Calculated properties

## low-density non-crystalline InGaZnO4 (mass density 5.53 g/cm³), O atom (neighbours Ga at 1.83 Å (which has 4 O), Zn at 2.05 Å (5 O), Zn at 2.20 Å (5 O), In at 2.27 Å (6 O); 3.55 Å from the defect) at an O vacancy (charge +2; the missing O was bonded to 1 In, 2 Ga and 1 Zn; nearest metals In at 2.4 Å, Ga at 2.5 Å, Zn at 2.5 Å, Ga at 2.7 Å and Ga at 3.3 Å)
LAK with a full core hole on r²SCAN geometries results
remark: such values missed their lab check; a learned potential made the glass
O K-edge NEXAFS onset shift referenced to the same atom without the defect: -0.15 eV
shift of the intensity-weighted mean energy of the O K-edge absorption vs. the same atom with the defect absent: 0.04 eV